DFT results

MgNd2Sb4 in P-4m2 by DFT-r2SCAN → r2SCAN plasma frequency 3.44 eV, 300 K resistivity of 8-nm-wide square nanowires calculated with the r²SCAN functional 59.3 μΩ cm, ρph(77 K) from Ziman's formula with r2SCAN 7.92 μΩ cm, Drude relaxation time at room temperature (r2SCAN) 10.3 fs, temperature coefficient of the phonon-limited resistivity at room temperature in r2SCAN 0.347 % per K, resistivity ratio of the least conductive to the most conductive direction at the r2SCAN level 26.69
Ni2SbTe in P-6m2 by the bands' velocities (r2SCAN, with PBEsol's spin-orbit correction) → r2SCAN plasma frequency 5.29 eV
Ga5Cu6Ca3 in Immm by DFT-r2SCAN → r2SCAN plasma frequency 4.49 eV, 300 K resistivity of 8-nm-wide square nanowires calculated with the r²SCAN functional 38.8 μΩ cm, ρph(77 K) from Ziman's formula with r2SCAN 5.50 μΩ cm, Drude relaxation time at room temperature (r2SCAN) 8.5 fs, temperature coefficient of the phonon-limited resistivity at room temperature in r2SCAN 0.350 % per K, maximum-to-minimum directional resistivity ratio 1.23
Pd6HfLa in Fm-3m, spin-orbit: if heavy by the bands' velocities (r2SCAN, with PBEsol's spin-orbit correction) → r2SCAN plasma frequency 3.86 eV